At the PBEsol level, CaMgSc4Se8 (F-43m) shows a volume per atom of 25.5 Å^3/atom.